Cs4Zr5O12 (P-3m1); r²SCAN+rVV10; mean specific surface energy of the Wulff polyhedron: 0.54 J m-2; area fraction of the dominant facet family in the Wulff shape: 46 %; Wulff shape flatness: 2.01; elongation ratio of the Wulff shape: 1; particle sphericity from the Wulff construction: 0.80; formation energy E_f of 5 nm NPs: -3.062 eV atom⁻¹
Ti₈Pt₈Ge₄Si₃Sb (No. 119); r²SCAN; mean specific surface energy of the Wulff polyhedron: 1.59 J m-2; Wulff shape flatness: 1; elongation ratio of the Wulff shape: 1; particle sphericity from the Wulff construction: 0.90; formation energy E_f of 5 nm NPs: -0.732 eV atom⁻¹
KVN₂ (No. 15); r²SCAN+rVV10; mean specific surface energy of the Wulff polyhedron: 0.41 J m-2; area fraction of the dominant facet family in the Wulff shape: 58 %; Wulff shape flatness: 1.01; elongation ratio of the Wulff shape: 4.17; particle sphericity from the Wulff construction: 0.74; formation energy E_f of 5 nm NPs: -0.731 eV atom⁻¹
Cu₆SnWSe₈ (No. 216); r²SCAN+rVV10; mean specific surface energy of the Wulff polyhedron: 0.44 J m-2; area fraction of the dominant facet family in the Wulff shape: 100 %; Wulff shape flatness: 1; elongation ratio of the Wulff shape: 1; particle sphericity from the Wulff construction: 0.90; formation energy E_f of 5 nm NPs: -0.269 eV atom⁻¹
NdRuGeF (No. 129), face: (0 0 1); r²SCAN; mean specific surface energy of the Wulff polyhedron: 1.16 J m-2; area fraction of the dominant facet family in the Wulff shape: 29 %; Wulff shape flatness: 1.66; elongation ratio of the Wulff shape: 1; particle sphericity from the Wulff construction: 0.90; formation energy E_f of 5 nm NPs: -1.733 eV atom⁻¹
Hf₂Ti₂Nb₂CdB₁₀O₂ (No. 187); r²SCAN; mean specific surface energy of the Wulff polyhedron: 0.67 J m-2; area fraction of the dominant facet family in the Wulff shape: 83 %; Wulff shape flatness: 10.12; elongation ratio of the Wulff shape: 1
Li11Ga4C24 (P-3m1); r²SCAN; mean specific surface energy of the Wulff polyhedron: 0.36 J m-2; area fraction of the dominant facet family in the Wulff shape: 88 %; Wulff shape flatness: 12.45; elongation ratio of the Wulff shape: 1; particle sphericity from the Wulff construction: 0.39
Zr₃TlC₂Sb (No. 156); r²SCAN; mean specific surface energy of the Wulff polyhedron: 0.67 J m-2; area fraction of the dominant facet family in the Wulff shape: 63 %; Wulff shape flatness: 3.65; elongation ratio of the Wulff shape: 1; formation energy E_f of 5 nm NPs: -0.596 eV atom⁻¹